* SrNiAg [P21/m]: r²SCAN (remark: the magnetic order is undecided) maximum local magnetic moment 0.50 Bohr magnetons, μ_0M_s 0.05 T, unsigned degree of spin polarisation at E_F 16 %, energy gain of the FM state over the most stable alternative spin configuration 0.0 meV per magnetic atom
* monoclinic Ca5CAs2 [C2/m, monoclinic]: r²SCAN (remark: the magnetic order is undecided) maximum local magnetic moment 0.06 Bohr magnetons, μ_0M_s 0.01 T, unsigned degree of spin polarisation at E_F 22 %
* triclinic BiMoO4 [P-1, triclinic]: r²SCAN+rVV10 maximum local magnetic moment 0.42 Bohr magnetons, unsigned degree of spin polarisation at E_F 0.00 %
* orthorhombic FeOsO4 [P21212, orthorhombic]: r²SCAN+U maximum local magnetic moment 3.85 Bohr magnetons, μ_0M_s 0.00 T, energy gain of the FM state over the most stable alternative spin configuration -116 meV per magnetic atom
* orthorhombic Co6Pd3C [Fmmm, orthorhombic]: r²SCAN (remark: the magnetic order is undecided) maximum local magnetic moment 2.15 Bohr magnetons, μ_0M_s 0.00 T, unsigned degree of spin polarisation at E_F 0.00 %, energy gain of the FM state over the most stable alternative spin configuration -1 meV per magnetic atom
* rhombohedral Ca2Mg4NiS7 [R-3m, rhombohedral]: r²SCAN maximum local magnetic moment 1.49 Bohr magnetons, μ_0M_s 0.00 T, energy gain of the FM state over the most stable alternative spin configuration -2 meV per magnetic atom
* tetragonal Fe4NiPt2Ga [I4/mmm, tetragonal]: r²SCAN maximum local magnetic moment 3.03 Bohr magnetons, μ_0M_s 1.43 T, unsigned degree of spin polarisation at E_F 57 %, energy gain of the FM state over the most stable alternative spin configuration 90 meV per magnetic atom
* monoclinic CrNbO5 [P21/c, monoclinic]: r²SCAN+U+rVV10 (remark: the magnetic order is undecided) maximum local magnetic moment 0.82 Bohr magnetons, μ_0M_s 0.13 T, energy gain of the FM state over the most stable alternative spin configuration 0.0 meV per magnetic atom
* orthorhombic Cs2NiFeO4 [P2221, orthorhombic]: HSE06 maximum local magnetic moment 3.69 Bohr magnetons, μ_0M_s 0.00 T, energy gain of the FM state over the most stable alternative spin configuration -312 meV per magnetic atom
* monoclinic ferric oxide (Fe2O3) [C2/m, monoclinic]: HSE06 maximum local magnetic moment 4.00 Bohr magnetons, μ_0M_s 0.54 T, energy gain of the FM state over the most stable alternative spin configuration -263 meV per magnetic atom; vs expt.: Fe2O3 (α, corundum, R-3c): ordered moment 5 μB (for Fe); Fe2O3 (γ (maghemite)): saturation magnetisation 0.503 T (0 K)
* orthorhombic TiTaCr [Cmcm, orthorhombic]: r²SCAN maximum local magnetic moment 1.94 Bohr magnetons, μ_0M_s 0.00 T, unsigned degree of spin polarisation at E_F 0.00 %, energy gain of the FM state over the most stable alternative spin configuration -81 meV per magnetic atom
* orthorhombic CaMoFe [Cmcm, orthorhombic]: r²SCAN maximum local magnetic moment 3.02 Bohr magnetons, μ_0M_s 0.00 T, unsigned degree of spin polarisation at E_F 0.00 %, energy gain of the FM state over the most stable alternative spin configuration -9 meV per magnetic atom